First-principles data

formula	system	method	remark	zirconium 3d5/2 core-electron binding energy shift (ΔCEBE) from the same level in the substrate [eV]	Zr 3d5/2 BE shift from the substrate line (initial-state part only) [eV]	final-state (screening) contribution to the Zr 3d5/2 binding energy shift from the substrate line [eV]
hydroxylated monoclinic ZrO2(-111), with 4.5 bridging OH per nm²	surface Zr atom (bonded to 6 O, and to N of the adsorbate; 1.4 Å below the adsorbate-free surface's top heavy atom; one of 2 alike) beside intact adsorbed Ti(NMe2)4, coverage 0.75 per nm²	r2SCAN ΔSCF on r2SCAN+rVV10 geometries	its lab check passed, but had no case like this; a bond of the surface opens; less sure for a transition metal in a compound	-0.28	-0.27	-0.01